polar orthorhombic (Pca21) ZrO2 with Mg on 3.12% of the cation sites and compensating vacancies on 1.56% of the O sites ((111) film at +1% biaxial strain, one quasi-random Zr31MgO63 cell, uniform polarization reversal through the tetragonal structure) was studied in r2SCAN+rVV10, where its mean travel of the anions relative to the cations equals 0.516 Å and its effective charge of an anion over its travel equals -1.97 e.

Within r2SCAN+rVV10, ZrO$_{2}$:Fe (Pca2₁, 18.8% cation-site substitution, 4.69% of O sites vacant for charge balance) (fully relaxed, one Zr$_{26}$Fe$_{6}$O$_{61}$ SQS, uniform shift-across (SA) switching path through Pbcm, O passing through the cation planes) is found to have a mean travel of the anions relative to the cations of 0.787 Å and an effective charge of an anion over its travel of -2.03 e.

Within r2SCAN+rVV10, polar orthorhombic (Pca21) HfO$_{2}$ with Al on 3.12% of the cation sites and F on 1.56% of the anion sites (fully relaxed, one Hf$_{31}$AlO$_{63}$F SQS, uniform shift-across (SA) switching path through Pbcm, O passing through the cation planes) is found to have a mean travel of the anions relative to the cations of 0.717 Å and an effective charge of an anion over its travel of -2.01 e.

polar orthorhombic (Pca21) Hf0.5Zr0.5O2 with Ga on 12.5% of the cation sites and Ta on 12.5% of the cation sites (stress-free, one quasi-random Hf12Zr12Ga4Ta4O64 cell, uniform polarization reversal through the tetragonal structure) was studied in r2SCAN+rVV10 (remark: the tetragonal structure is distorted), where its mean travel of the anions relative to the cations equals 0.373 Å and its effective charge of an anion over its travel equals -1.95 e.

Within r2SCAN+rVV10, polar orthorhombic (Pca21) HfO2 with Ba on 3.12% of the cation sites and compensating vacancies on 1.56% of the O sites ((111) film at -2% biaxial strain, one quasi-random Hf31BaO63 cell, uniform polarization reversal with oxygen crossing the cation planes, through Pbcm) is found to have a mean travel of the anions relative to the cations of 0.629 Å and an effective charge of an anion over its travel of -2.05 e.

Hf$_{0.5}$Zr$_{0.5}$O$_{2}$:Ca (Pca2₁, 9.38% cation-site substitution, 4.69% of O sites vacant for charge balance) (fully relaxed, one Zr$_{15}$Hf$_{14}$Ca$_{3}$O$_{61}$ SQS, uniform shift-across (SA) switching path through Pbcm, O passing through the cation planes) was studied in r2SCAN+rVV10 (remark: a more distorted form of the stress-free polar phase is lower), where its mean travel of the anions relative to the cations equals 0.828 Å and its effective charge of an anion over its travel equals -1.97 e.

polar orthorhombic (Pca21) HfO$_{2}$ with Ta on 6.25% of the cation sites and N on 3.12% of the anion sites (fully relaxed, one Hf$_{30}$Ta$_{2}$O$_{62}$N$_{2}$ SQS, uniform shift-across (SA) switching path through Pbcm, O passing through the cation planes) was studied in r2SCAN+rVV10, where its mean travel of the anions relative to the cations equals 0.687 Å and its effective charge of an anion over its travel equals -2.04 e.

Within r2SCAN+rVV10, Pca2_1 Hf$_{0.5}$Zr$_{0.5}$O$_{2}$:Sc with 6.25% Sc on the cation sublattice and 1.56% compensating plus 1.56% uncompensated V_O on the O sublattice (fully relaxed, one Hf$_{15}$Zr$_{15}$Sc$_{2}$O$_{62}$ SQS, uniform shift-across (SA) switching path through Pbcm, O passing through the cation planes) is found to have a mean travel of the anions relative to the cations of 0.710 Å and an effective charge of an anion over its travel of -2.02 e.

Within r2SCAN+rVV10, polar orthorhombic (Pca21) HfO$_{2}$ with Si on 6.25% of the cation sites ((001) film with ε$_{xx}$ = ε$_{yy}$ = -1% in the film plane, one Hf$_{30}$Si$_{2}$O$_{64}$ SQS supercell, all polar units switched together via the tetragonal phase) (remark: the tetragonal structure is distorted) is found to have a mean travel of the anions relative to the cations of 0.490 Å and an effective charge of an anion over its travel of -1.95 e.

polar orthorhombic (Pca21) HfO2 with Sm on 6.25% of the cation sites and compensating vacancies on 1.56% of the O sites (stress-free, one quasi-random Hf30Sm2O63 cell, uniform polarization reversal through the tetragonal structure) was studied in r2SCAN+rVV10 (remark: the tetragonal structure is distorted), where its mean travel of the anions relative to the cations equals 0.535 Å and its effective charge of an anion over its travel equals -1.94 e.

Within r2SCAN+rVV10, AlN (wurtzite), Mg content 8.33% and Hf content 8.33% of cation sites (zero external stress, single Al$_{40}$Mg$_{4}$Hf$_{4}$N$_{48}$ SQS cell, concerted ferroelectric switching via layered hexagonal geometry) is found to have a mean travel of the anions relative to the cations of 1.130 Å and an effective charge of an anion over its travel of -2.98 e.

Within r2SCAN+rVV10, La-substituted wurtzite GaN (16.7% cation-site substitution) ((0001) layer under equibiaxial strain of +2%, one Ga$_{40}$La$_{8}$N$_{48}$ special quasi-random cell, domain-wall-free polarity inversion through the h-BN-like layered structure) is found to have a mean travel of the anions relative to the cations of 1.198 Å and an effective charge of an anion over its travel of -3.05 e.

polar orthorhombic (Pca21) Hf0.5Zr0.5O2 with Ti on 18.8% of the cation sites (stress-free, one quasi-random Hf13Zr13Ti6O64 cell, uniform polarization reversal through the tetragonal structure) was studied in r2SCAN+rVV10 (remark: the tetragonal structure is distorted), where its mean travel of the anions relative to the cations equals 0.536 Å and its effective charge of an anion over its travel equals -1.96 e.

Within r2SCAN+rVV10, ZrO$_{2}$:Al (Pca2₁, 6.25% cation-site substitution, 1.56% of O sites vacant for charge balance) (zero stress, single Zr$_{30}$Al$_{2}$O$_{63}$ SQS cell, homogeneous polarization switching with polar and spacer layers interchanged) is found to have a mean travel of the anions relative to the cations of 0.419 Å and an effective charge of an anion over its travel of -1.98 e.

polar orthorhombic (Pca21) ZrO$_{2}$ with Y on 6.25% of the cation sites and F on 3.12% of the anion sites (zero stress, single Zr$_{30}$Y$_{2}$O$_{62}$F$_{2}$ SQS cell, homogeneous polarization switching with polar and spacer layers interchanged) was studied in r2SCAN+rVV10, where its mean travel of the anions relative to the cations equals 0.560 Å and its effective charge of an anion over its travel equals -1.93 e.

Within r2SCAN+rVV10, polar orthorhombic (Pca21) Hf0.5Zr0.5O2 with Al on 6.25% of the cation sites and compensating vacancies on 1.56% of the O sites ((111) film at 0% biaxial strain, one quasi-random Hf15Zr15Al2O63 cell, uniform polarization reversal with the polar and spacer layers swapping roles) is found to have a mean travel of the anions relative to the cations of 0.443 Å and an effective charge of an anion over its travel of -1.96 e.

polar orthorhombic HfO$_{2}$ (space group Pca2_1) with 12.5% of the cations replaced by In and 12.5% by Ta (fully relaxed, one Hf$_{24}$In$_{4}$Ta$_{4}$O$_{64}$ SQS, uniform shift-across (SA) switching path through Pbcm, O passing through the cation planes) was studied in r2SCAN+rVV10, where its mean travel of the anions relative to the cations equals 0.695 Å and its effective charge of an anion over its travel equals -2.04 e.

Within r2SCAN+rVV10, GaN (wurtzite), Zn content 8.33% and Ta content 4.17% of cation sites (zero external stress, single Ga$_{42}$Zn$_{4}$Ta$_{2}$N$_{48}$ SQS cell, concerted ferroelectric switching via layered hexagonal geometry) is found to have a mean travel of the anions relative to the cations of 1.278 Å and an effective charge of an anion over its travel of -2.96 e.

HfO$_{2}$:Sr (Pca2₁, 6.25% cation-site substitution, 3.12% of O sites vacant for charge balance) (zero stress, single Hf$_{30}$Sr$_{2}$O$_{62}$ SQS cell, homogeneous polarization switching with polar and spacer layers interchanged) was studied in r2SCAN+rVV10, where its mean travel of the anions relative to the cations equals 0.486 Å and its effective charge of an anion over its travel equals -1.95 e.

Within r2SCAN+rVV10, polar orthorhombic (Pca21) Hf$_{0.5}$Zr$_{0.5}$O$_{2}$ with Ta on 3.12% of the cation sites and N on 1.56% of the anion sites (zero stress, single Zr$_{16}$Hf$_{15}$TaO$_{63}$N SQS cell, homogeneous polarization switching with polar and spacer layers interchanged) is found to have a mean travel of the anions relative to the cations of 0.571 Å and an effective charge of an anion over its travel of -1.97 e.

Within r2SCAN+rVV10, Ge-doped, O-deficient polar orthorhombic Pca2_1 ZrO$_{2}$ with Ge on 3.12% of cation sites and uncompensated vacancies on 1.56% of O sites (zero stress, single Zr$_{31}$GeO$_{63}$ SQS, homogeneous polarization switching via the tetragonal phase) is found to have a mean travel of the anions relative to the cations of 0.508 Å and an effective charge of an anion over its travel of -2.01 e.

Hf$_{0.5}$Zr$_{0.5}$O$_{2}$:Ca (Pca2₁, 3.12% cation-site substitution, 1.56% of O sites vacant for charge balance) ((111) epitaxial film, biaxial strain of -2%, alloy modelled by one Zr$_{16}$Hf$_{15}$CaO$_{63}$ SQS, spatially uniform switching by oxygen transit through the metal planes, via Pbcm) was studied in r2SCAN+rVV10, where its mean travel of the anions relative to the cations equals 0.671 Å and its effective charge of an anion over its travel equals -2.01 e.

polar orthorhombic (Pca21) Hf0.5Zr0.5O2 with Sc on 6.25% of the cation sites, compensating vacancies on 1.56% of the O sites and uncompensated vacancies on 3.12% of the O sites (stress-free, one quasi-random Hf15Zr15Sc2O61 cell, uniform polarization reversal with oxygen crossing the cation planes, through Pbcm) was studied in r2SCAN+rVV10, where its mean travel of the anions relative to the cations equals 0.719 Å and its effective charge of an anion over its travel equals -2.02 e.

Within r2SCAN+rVV10, polar orthorhombic (Pca21) Hf0.5Zr0.5O2 with La on 6.25% of the cation sites and compensating vacancies on 1.56% of the O sites ((001) film at +3% biaxial strain, one quasi-random Hf15Zr15La2O63 cell, uniform polarization reversal with oxygen crossing the cation planes, through Pbcm) is found to have a mean travel of the anions relative to the cations of 0.775 Å and an effective charge of an anion over its travel of -2.11 e.